Calculated properties

formula, case, method, remark, result
[Ru(H2O)6]²⁺ + C2H4NO2⁻ = [Ru(C2H4NO2)(H2O)4]⁺ + 2 H2O (aqueous), "ligand, in any protonation state: glycinate", ωB97M-V/SMD//B3LYP-D4 with 12 explicit outer waters, this method missed its lab check; the method's mean absolute error on like measurements is 1.8 log units; a structure keeps a stray imaginary mode, log stability constant (log₁₀ K) at 25 °C 11.2; standard Gibbs energy of reaction (Δ_rG°) at 25 °C -63.7 kJ/mol
reaction of [MoF2(H2O)4]⁺ with F⁻ in water to give dissolved [MoF3(H2O)3] and H2O, -, PBE0-D3(BJ)/SMD//B3LYP-D4 with no outer waters, the same calculation in ωB97M-V/SMD missed its lab check; the method's mean absolute error on like measurements is 8.8 log units, log stability constant (log₁₀ K) at 25 °C 15.5
[Co(H2O)6]²⁺ + S2O3²⁻ = [Co(S2O3)(H2O)5] + H2O (aqueous), "ligand, in any protonation state: thiosulfate", r²SCAN-D4/SMD//B3LYP-D4 with 12 explicit outer waters, the same calculation in ωB97M-V/SMD missed its lab check; the method's mean absolute error on like measurements is 1.9 log units, log stability constant (log₁₀ K) at 25 °C 7.9
complexation equilibrium [HfF2(H2O)6]²⁺ + F⁻ ⇌ [HfF3(H2O)5]⁺ + H2O in water, -, DLPNO-CCSD(T)/CBS//B3LYP-D4 plus ωB97M-V/SMD solvation with no outer waters, the same calculation in ωB97M-V/SMD missed its lab check; the method's mean absolute error on like measurements is 9.5 log units; a structure keeps a stray imaginary mode, log stability constant (log₁₀ K) at 25 °C 25.6
[Cu(C3H4N2)(H2O)3]⁺(aq) + C3H4N2(aq) ⇌ [Cu(C3H4N2)2]⁺(aq) + 3 H2O, "ligand, in any protonation state: pyrazole", r²SCAN-D4/SMD//B3LYP-D4 with 12 explicit outer waters, the same calculation in ωB97M-V/SMD missed its lab check; the method's mean absolute error on like measurements is 1.9 log units, log stability constant (log₁₀ K) at 25 °C 1.7
aqueous equilibrium [Ca(H2O)8]²⁺ + C2H4O7P2⁴⁻ ⇌ [Ca(C2H4O7P2)(H2O)4]²⁻ + 4 H2O, "ligand, in any protonation state: 1-hydroxyethane-1,1-diphosphonate", ωB97M-V/SMD//B3LYP-D4 with 12 explicit outer waters, this method missed its lab check; the method's mean absolute error on like measurements is 1.8 log units, log stability constant (log₁₀ K) at 25 °C 8.0; standard Gibbs energy of reaction (Δ_rG°) at 25 °C -45.4 kJ/mol
[In(H2O)6]³⁺(aq) + C5H7NO4²⁻(aq) ⇌ [In(C5H7NO4)(H2O)3]⁺(aq) + 3 H2O, "ligand, in any protonation state: L-glutamate", ωB97M-V/SMD//B3LYP-D4 with 12 explicit outer waters plus a DLPNO-CCSD(T) correction found without them, the same calculation in ωB97M-V/SMD missed its lab check; the method's mean absolute error on like measurements is 2.3 log units, log stability constant (log₁₀ K) at 25 °C 16.4
[Cu(H2O)6]²⁺(aq) + CH5N(aq) ⇌ [Cu(CH5N)(H2O)5]²⁺(aq) + H2O, "ligand, in any protonation state: methylamine", ωB97M-V/C-PCM//B3LYP-D4 with no outer waters, the same calculation in ωB97M-V/SMD missed its lab check, log stability constant (log₁₀ K) at 25 °C 8.2
aqueous-phase ligand substitution [Cd(H2O)7]²⁺ + C2H6O7P2²⁻ → [Cd(C2H6O7P2)(H2O)4] + 3 H2O, "ligand, in any protonation state: 1-hydroxyethane-1,1-diphosphonate", LC-ωPBE-D3(BJ)/SMD//B3LYP-D4 with no outer waters, the same calculation in ωB97M-V/SMD missed its lab check; the method's mean absolute error on like measurements is 8.8 log units, log stability constant (log₁₀ K) at 25 °C 16.3
aqueous complexation reaction [Ga(H2O)6]³⁺ + H2PO2⁻ = [Ga(H2PO2)(H2O)5]²⁺ + H2O, "ligand, in any protonation state: hypophosphite", ωB97M-V/SMD//B3LYP-D4 with 12 explicit outer waters, this method missed its lab check; the method's mean absolute error on like measurements is 1.8 log units, log stability constant (log₁₀ K) at 25 °C 3.7; standard Gibbs energy of reaction (Δ_rG°) at 25 °C -21.1 kJ/mol
the aqueous equilibrium [ScF(H2O)5]²⁺ + F⁻ ⇌ [ScF2(H2O)4]⁺ + H2O, -, ωB97M-V/SMD//B3LYP-D4 with no outer waters, this method missed its lab check; the method's mean absolute error on like measurements is 8.1 log units, log stability constant (log₁₀ K) at 25 °C 21.5; standard Gibbs energy of reaction (Δ_rG°) at 25 °C -122.6 kJ/mol
[Zn(NH2OH)(H2O)5]²⁺(aq) + NH2OH(aq) ⇌ [Zn(NH2OH)2(H2O)4]²⁺(aq) + H2O, "ligand, in any protonation state: hydroxylamine", PBE0-D3(BJ)/SMD//B3LYP-D4 with 12 explicit outer waters, the same calculation in ωB97M-V/SMD missed its lab check; the method's mean absolute error on like measurements is 2.2 log units, log stability constant (log₁₀ K) at 25 °C 4.4
the aqueous equilibrium [Ni(H2O)6]²⁺ + Br⁻ ⇌ [NiBr(H2O)5]⁺ + H2O, -, PBE0-D3(BJ)/SMD//B3LYP-D4 with 12 explicit outer waters, the same calculation in ωB97M-V/SMD missed its lab check; the method's mean absolute error on like measurements is 2.2 log units, log stability constant (log₁₀ K) at 25 °C 0.3
reaction [Ce(C2O4)(H2O)6]⁺ + C2O4²⁻ ⇌ [Ce(C2O4)2(H2O)4]⁻ + 2 H2O in aqueous solution, "ligand, in any protonation state: oxalate", LC-ωPBE-D3(BJ)/SMD//B3LYP-D4 with no outer waters, the same calculation in ωB97M-V/SMD missed its lab check; the method's mean absolute error on like measurements is 8.8 log units, log stability constant (log₁₀ K) at 25 °C 10.3
the aqueous equilibrium [Ni(H2O)6]²⁺ + C3H3N2⁻ ⇌ [Ni(C3H4N2)(OH)(H2O)4]⁺ + H2O, "ligand, in any protonation state: pyrazole", ωB97M-V/SMD//B3LYP-D4 with no outer waters, this method missed its lab check; the method's mean absolute error on like measurements is 8.1 log units, log stability constant (log₁₀ K) at 25 °C 13.2; standard Gibbs energy of reaction (Δ_rG°) at 25 °C -75.1 kJ/mol
formation of [Cu(C3H3NS)(H2O)3]⁺ from [Cu(H2O)4]⁺ and C3H3NS in aqueous solution with release of H2O, "ligand, in any protonation state: thiazole", LC-ωPBE-D3(BJ)/SMD//B3LYP-D4 with no outer waters, the same calculation in ωB97M-V/SMD missed its lab check; the method's mean absolute error on like measurements is 8.8 log units, log stability constant (log₁₀ K) at 25 °C 4.4
aqueous-phase ligand substitution [Fe(H2O)6]²⁺ + C2H6O7P2²⁻ → [Fe(C2H6O7P2)(H2O)4] + 2 H2O, "ligand, in any protonation state: 1-hydroxyethane-1,1-diphosphonate", ωB97M-V/SMD//B3LYP-D4 with no outer waters, this method missed its lab check; the method's mean absolute error on like measurements is 8.1 log units, log stability constant (log₁₀ K) at 25 °C 14.0; standard Gibbs energy of reaction (Δ_rG°) at 25 °C -80.0 kJ/mol
reaction of [Ga(H2O)6]³⁺ with N2H4 in water to yield [Ga(N2H5)(OH)(H2O)4]³⁺ and H2O, "ligand, in any protonation state: hydrazine", LC-ωPBE-D3(BJ)/SMD//B3LYP-D4 with no outer waters, the same calculation in ωB97M-V/SMD missed its lab check; the method's mean absolute error on like measurements is 8.8 log units, log stability constant (log₁₀ K) at 25 °C 8.2
reaction of [CrF2(H2O)4]⁺ with F⁻ in water to give dissolved [CrF3(H2O)3] and H2O, -, ωB97M-V/SMD//B3LYP-D4 with no outer waters, this method missed its lab check; the method's mean absolute error on like measurements is 8.1 log units; a structure keeps a stray imaginary mode, log stability constant (log₁₀ K) at 25 °C 17.2; standard Gibbs energy of reaction (Δ_rG°) at 25 °C -98.3 kJ/mol
[La(HO2)(H2O)7]²⁺ + HO2⁻ = [La(HO2)2(H2O)5]⁺ + 2 H2O (aqueous), "ligand, in any protonation state: peroxide", ωB97M-V/C-PCM//B3LYP-D4 with no outer waters, the same calculation in ωB97M-V/SMD missed its lab check, log stability constant (log₁₀ K) at 25 °C 13.8
reaction [Cu(H2O)4]⁺ + C3H5NO2S²⁻ ⇌ [Cu(C3H5NO2S)(H2O)]⁻ + 3 H2O in aqueous solution, "ligand, in any protonation state: L-cysteinate", PBE0-D3(BJ)/SMD//B3LYP-D4 with 12 explicit outer waters, the same calculation in ωB97M-V/SMD missed its lab check; the method's mean absolute error on like measurements is 2.2 log units, log stability constant (log₁₀ K) at 25 °C 13.9
the aqueous equilibrium [Zn(H2O)6]²⁺ + C8H4O4²⁻ ⇌ [Zn(C8H4O4)(H2O)5] + H2O, "ligand, in any protonation state: phthalate", r²SCAN-D4/SMD//B3LYP-D4 with no outer waters, the same calculation in ωB97M-V/SMD missed its lab check; the method's mean absolute error on like measurements is 8.8 log units, log stability constant (log₁₀ K) at 25 °C 12.2
aqueous-phase reaction of [Mn(HO2)(H2O)5]⁺ with HO2⁻ giving [Mn(HO2)2(H2O)4] + H2O, "ligand, in any protonation state: peroxide", ωB97M-V/SMD//B3LYP-D4 with no outer waters, this method missed its lab check; the method's mean absolute error on like measurements is 8.1 log units, log stability constant (log₁₀ K) at 25 °C 6.7; standard Gibbs energy of reaction (Δ_rG°) at 25 °C -38.3 kJ/mol
aqueous ligand substitution [SbF5(H2O)] + F⁻ → [SbF6]⁻ + H2O, -, LC-ωPBE-D3(BJ)/SMD//B3LYP-D4 with no outer waters, the same calculation in ωB97M-V/SMD missed its lab check; the method's mean absolute error on like measurements is 8.8 log units, log stability constant (log₁₀ K) at 25 °C 27.4
solution equilibrium [Cr(H2O)6]^3+ + C2H4NO2^- <=> [Cr(C2H4NO2)(H2O)4]^2+ + 2 H2O with water as the solvent, "ligand, in any protonation state: glycinate", PBE0-D3(BJ)/SMD//B3LYP-D4 with no outer waters, the same calculation in ωB97M-V/SMD missed its lab check; the method's mean absolute error on like measurements is 8.8 log units, log stability constant (log₁₀ K) at 25 °C 24.3
the aqueous equilibrium [Zn(HO2)2(H2O)3] + HO2⁻ ⇌ [Zn(HO2)3(H2O)2]⁻ + H2O, "ligand, in any protonation state: peroxide", ωB97M-V/C-PCM//B3LYP-D4 with no outer waters, the same calculation in ωB97M-V/SMD missed its lab check, log stability constant (log₁₀ K) at 25 °C 11.9
aqueous complexation of the [Cu(H2O)4]⁺ cation by the C2H4NO2⁻ anion to produce [Cu(C2H4NO2)(H2O)] + 3 H2O, "ligand, in any protonation state: glycinate", r²SCAN-D4/SMD//B3LYP-D4 with 12 explicit outer waters, the same calculation in ωB97M-V/SMD missed its lab check; the method's mean absolute error on like measurements is 1.9 log units, log stability constant (log₁₀ K) at 25 °C 7.0
aqueous-phase reaction of [Cu(NO3)(H2O)5]⁺ with NO3⁻ giving [Cu(NO3)2(H2O)4] + H2O, "ligand, in any protonation state: nitrate", LC-ωPBE-D3(BJ)/SMD//B3LYP-D4 with no outer waters, the same calculation in ωB97M-V/SMD missed its lab check; the method's mean absolute error on like measurements is 8.8 log units, log stability constant (log₁₀ K) at 25 °C 0.6
the aqueous equilibrium [Ga(CH3N5)(OH)(H2O)4]²⁺ + CH2N5⁻ ⇌ [Ga(CH3N5)2(OH)2(H2O)2]⁺ + H2O, "ligand, in any protonation state: 5-aminotetrazolate", ωB97M-V/SMD//B3LYP-D4 with 12 explicit outer waters, this method missed its lab check; the method's mean absolute error on like measurements is 1.8 log units; a structure keeps a stray imaginary mode, log stability constant (log₁₀ K) at 25 °C 2.9; standard Gibbs energy of reaction (Δ_rG°) at 25 °C -16.7 kJ/mol
complexation equilibrium [Pd(H2O)4]²⁺ + Cl⁻ ⇌ [PdCl(H2O)3]⁺ + H2O in water, -, ωB97M-V/SMD//B3LYP-D4 with 12 explicit outer waters, this method missed its lab check; the method's mean absolute error on like measurements is 1.8 log units; a structure keeps a stray imaginary mode, log stability constant (log₁₀ K) at 25 °C 5.0; standard Gibbs energy of reaction (Δ_rG°) at 25 °C -28.4 kJ/mol
displacement of 2 H2O from [Ru(H2O)6]²⁺(aq) by C2H8N2(aq) to form [Ru(C2H8N2)(H2O)4]²⁺(aq), "ligand, in any protonation state: ethylenediamine", r²SCAN-D4/SMD//B3LYP-D4 with no outer waters, the same calculation in ωB97M-V/SMD missed its lab check; the method's mean absolute error on like measurements is 8.8 log units, log stability constant (log₁₀ K) at 25 °C 24.4
aqueous-phase conversion of [Ti(H2O)6]³⁺ to [TiCl(H2O)5]²⁺ by coordination of Cl⁻ and loss of H2O, -, r²SCAN-D4/SMD//B3LYP-D4 with 12 explicit outer waters, the same calculation in ωB97M-V/SMD missed its lab check; the method's mean absolute error on like measurements is 1.9 log units, log stability constant (log₁₀ K) at 25 °C -3.0